Calculated properties

Within r²SCAN+rVV10, α-cristobalite SiO2(101) (4.9 single silanols per nm²) with adsorbed BCl2 (coverage 0.61 per nm², intact) (remark: this method missed its lab check; at best metastable, as a reacted form is lower in r2SCAN+rVV10) is found to have an E_ads (negative for stable adsorption) of -0.81 eV.
N2H4 on the Si(100)-(2×1):H surface, one H on every dimer atom (coverage 0.85 per nm², intact) was studied in r²SCAN+rVV10 (remark: not checked against measurements), where its E_ads (negative for stable adsorption) equals -0.31 eV.